Calculated properties

With r2SCAN+rVV10, we obtain for the band of the bend of OH bonded to Si (mixed with the Si-O stretch of OH bonded to Si; motion of the slab's own bonds; 6 modes per cell) at the reacting site after the step O-SiMe3* + WF6 → O-WF5* + SiMe3F (earlier: SiMe3(NMe2) binds at O-H and loses NMe2 as HNMe2) on α-cristobalite SiO2(101) with 4.9 single silanols per nm² (1.6 nm² cell) (remark: the product may have lower forms) a fraction of the band's vibrational character from the assigned motion of 60 %.